Experimentally, Al2SiO5 (Pnnm) has a band gap of 9.2 eV (andalusite, 300 K, normal-incidence specular reflectance). Within mBEEF, andalusite (Al2SiO5) is found to have a calculated band gap of 5.79 eV.

Ta4V2Ge5 (Ibam) was studied in r2SCAN+rVV10, where its calculated band gap equals 0.00 eV.